When the recoil ejection of HfF from the surface of fluorinated monoclinic HfO₂(-111) with 18.3 × 10¹⁴ F atoms/cm² (kick along the outward normal to the group HfF as a whole with ligands that it shared with its neighbours, which has 4 Hf-O, 3 Hf-F and 1 F-Hf bonds to the surface and whose Hf lies 2.72 Å below the highest atom, 1.31 nm² cell at 0 K, one trajectory after a recoil of 22.25 eV) is calculated with r2SCAN molecular dynamics (remark: may be off, as the trajectory didn't conserve energy well), the net potential-energy increase ΔEp after 12.83 fs is 2.30 eV, the net potential-energy increase ΔEp after 23.25 fs is 3.82 eV, the net potential-energy increase ΔEp after 36.81 fs is 5.28 eV, the net potential-energy increase ΔEp after 50.22 fs is 6.04 eV, the net potential-energy increase ΔEp after 64.62 fs is 6.09 eV and the net potential-energy increase ΔEp after 79.71 fs is 6.77 eV.
We ran r2SCAN molecular dynamics on one impact of a neutral 15 eV Ar atom on Si(100)-(2×1):F with one F per dimer Si atom (incident along the normal, aimed at a point 0.1 Å from the middle of the widest gap between the top atoms, on a line that passes 1.89 Å from Si 1.2 Å below the top and 0.15 Å from Si 2.5 Å below the top, slab at 0 K, depths below the host's highest atom, negative above it) (remark: one trajectory, not a mean) and found that its net potential-energy increase ΔEp after 518.6 fs is 8.28 eV.